[r2SCAN+SOC] trigonal Pt2YSrP2 in P-3m1, no. 164, arsenic atom occupying a phosphorus lattice site (As(P)), substitution level 1/8: D(E) averaged from about 0.4 eV below to about 0.4 eV above EF = 0.303 states/eV per atom
[DFT-r2SCAN] monoclinic Al3Ag2La2 in C2/m, no. 12: D(E) averaged from about 0.4 eV below to about 0.4 eV above EF = 0.592 states/eV per atom
[r2SCAN+SOC] tetragonal Ir2BaBAs in I4mm, no. 107, phosphorus atom occupying an arsenic lattice site (P(As)), substitution level 1/5: D(E) averaged from about 0.4 eV below to about 0.4 eV above EF = 0.312 states/eV per atom
[DFT-HSE06] cubic InAgScY in F-43m, no. 216, neutral antisite scandium on the yttrium sublattice (Sc(Y)), 32 atoms per supercell: D(E) averaged from about 0.4 eV below to about 0.4 eV above EF = 0.530 states/eV per atom